Calculated properties

PbZrO<sub>3</sub> (space group Pnma, no. 62) by GGA-PBEsol -> calculated E<sub>gap</sub> 2.6 eV
TlBPAs (space group R3m) by GGA-PBEsol -> ρ<sub>calc</sub> 6.761 g/cm³, average distance from each atom to its closest neighbor 2.149 Å, length of lattice vector a 3.746 Å, unit-cell parameter c 19.47 Å, average Tl-site bond length (4 nearest neighbors) 2.553 Å
Sn<sub>3</sub>Pb<sub>3</sub>C<sub>4</sub>Ge<sub>2</sub> (space group P3m1, no. 156) by r2SCAN+rVV10 -> electronic density of states near the Fermi level (within about 0.4 eV) 0.213 states/eV per atom
In<sub>4</sub>NPAs<sub>2</sub> (space group I-4, no. 82) by MACE-MPA-0+D3(BJ) (machine-learned potential) -> elastic stiffness coefficient c<sub>44</sub> 36.30 GPa, ν<sub>H</sub> 0.343, Vickers hardness (empirical model) 3.960 GPa, longitudinal wave speed c<sub>L</sub> in a polycrystal 4.376 km/s, transverse elastic wave velocity in the polycrystal 2.142 km/s, θ<sub>D</sub> from elastic constants 249.2 K
ScInN2 (space group R-3m), -3.6% biaxial strain in the (0001) plane, other dimensions held by mBJ -> calculated E<sub>gap</sub> 2.7 eV
ScTaO4 (space group Cmc21), +0.8% biaxial strain in the (100) plane by GGA-PBE -> cell volume per atom 13 Å3/atom
Cu<sub>2</sub>Al<sub>3</sub> (space group P-3m1, no. 164), under biaxial strain of +0.8% in the (0001) plane by DFT-LDA -> electronic density of states near the Fermi level (within about 0.2 eV) 0.258 states/eV per atom, elastic strain energy 1.644 meV/atom, average of the two in-plane principal stresses (tension taken as positive) 2.111 GPa
MgZn<sub>5</sub>S<sub>6</sub> (space group Cm, no. 8), pressure: 4 GPa by PBE0@PBE -> calculated smallest valence-to-conduction band gap at the same k-point 4.326 eV
InGaAsSb (space group Pmm2, no. 25), +2.4% [100] uniaxial strain by DFT-LDA -> cell volume per atom 28 Å3/atom
FePtPd (space group P3m1, no. 156) by PET-OMat-S (machine-learned potential) (remark: not the ground state) -> Voigt–Reuss–Hill shear modulus 71.21 GPa, Young's modulus (Voigt–Reuss–Hill average) 186.9 GPa, elastic stiffness coefficient c<sub>11</sub> 282.8 GPa, elastic stiffness coefficient c<sub>12</sub> 121.8 GPa, elastic stiffness coefficient c<sub>13</sub> 97.25 GPa, elastic stiffness coefficient c<sub>33</sub> 294.4 GPa
ZrCo6Ge6 (space group P6/mmm), +0.8% biaxial strain in the (11-20) plane by DFT-LDA -> strain along the (11-20) plane normal -0.542 %
MgY4Co (space group F-43m) by GGA-PBE -> net magnetic moment μ 0.0 μ_B/atom